DFT results

r²SCAN+rVV10 gives IrPtSnSiSb (space group No. 129) a D_calc of 11.00 g/cm^3, a ΔE vs. competing phases of 196 meV per atom, an E_coh per atom of 5.35 eV atom⁻¹ and a D(E_F) of 0.31 per eV per atom. r²SCAN+rVV10 predicts that the gadolinium tin oxide Gd2SnO4 (space group No. 14) has a D_calc of 7.61 g/cm^3, a ΔE vs. competing phases of 50 meV per atom and an E_coh per atom of 6.45 eV atom⁻¹. r²SCAN+rVV10 predicts that the copper silver phosphide Cu2AgP2 (space group No. 14) has a D_calc of 6.67 g/cm^3, a ΔE vs. competing phases of 120 meV per atom, an E_coh per atom of 3.70 eV atom⁻¹ and a D(E_F) of 0.13 per eV per atom. DFT (r2SCAN) gives CuAl2PN4 (space group No. 7) a D_calc of 4.24 g/cm^3, a ΔE vs. competing phases of 48 meV per atom and an E_coh per atom of 5.16 eV atom⁻¹. r²SCAN+U gives the strontium chromium fluoride Sr3CrF8 (space group No. 47) a D_calc of 4.30 g/cm^3 and a ΔE vs. competing phases of 93 meV per atom. DFT (r2SCAN) predicts that intermetallic FeRuRhSn (space group No. 216) has a D_calc of 10.54 g/cm^3, a ΔE vs. competing phases of -1 meV per atom, an E_coh per atom of 5.17 eV atom⁻¹ and a D(E_F) of 0.52 per eV per atom. DFT (r2SCAN) gives ilmenite NaSbO3 (space group No. 148) a D_calc of 4.94 g/cm^3, a ΔE vs. competing phases of -86 meV per atom and an E_coh per atom of 4.22 eV atom⁻¹. When it is measured, the density is 4.95 g/cm³ (brizziite, calculated from X-ray cell). DFT (r2SCAN) gives ScF3 (space group Pnna) a D_calc of 2.61 g/cm^3, a ΔE vs. competing phases of 87 meV per atom and an E_coh per atom of 5.83 eV atom⁻¹. Experimentally, ScF3 (Pm-3m) has a density of 2.5 g/cm³ and a cohesive energy of 5.86 eV per atom (heats of formation). DFT (r2SCAN) predicts that wurtzite BeS (space group P63mc) has a D_calc of 2.36 g/cm^3, a ΔE vs. competing phases of 8 meV per atom and an E_coh per atom of 4.59 eV atom⁻¹. In experiments on BeS (F-43m), the cohesive energy is 824 kJ/mol (heats of formation). In experiments on BeS (ZnS type, F-43m), the density is 2.36 g/cm³. DFT (r2SCAN) predicts that GeRuO3 (space group No. 164) has a D_calc of 6.32 g/cm^3, a ΔE vs. competing phases of 218 meV per atom, an E_coh per atom of 4.97 eV atom⁻¹ and a D(E_F) of 0.16 per eV per atom. DFT (r2SCAN) predicts that the ruthenium carbide Ru7C (space group No. 187) has a D_calc of 11.84 g/cm^3, a ΔE vs. competing phases of 202 meV per atom, an E_coh per atom of 6.26 eV atom⁻¹ and a D(E_F) of 0.93 per eV per atom. DFT (r2SCAN) gives Ba2GeO3 (space group No. 6) a D_calc of 5.55 g/cm^3, a ΔE vs. competing phases of 86 meV per atom and an E_coh per atom of 5.19 eV atom⁻¹. DFT (r2SCAN) predicts that the iron platinum silicide FePtSi2 (space group No. 11) has a D_calc of 9.48 g/cm^3, an E_coh per atom of 5.42 eV atom⁻¹ and a D(E_F) of 0.16 per eV per atom. DFT (r2SCAN) gives Ir2PdGe (space group Immm) a D_calc of 16.01 g/cm^3, a ΔE vs. competing phases of 214 meV per atom, an E_coh per atom of 5.62 eV atom⁻¹ and a D(E_F) of 0.64 per eV per atom. DFT (PBEsol) predicts that intermetallic ZrTiMn4 (space group No. 186) has a D_calc of 7.66 g/cm^3, a ΔE vs. competing phases of 14 meV per atom and a D(E_F) of 1.38 per eV per atom. r²SCAN+U gives the strontium copper technetium oxide Sr3Cu2Tc3O10 (space group No. 2) a D_calc of 6.36 g/cm^3 and a ΔE vs. competing phases of 44 meV per atom.